- Y2C3Se (C2/m): r2SCAN meta-GGA calculated minimum direct energy gap 1.76 eV
- niobium nitride (NbN2) (C2/m, #12): r2SCAN meta-GGA calculated minimum direct energy gap 1.29 eV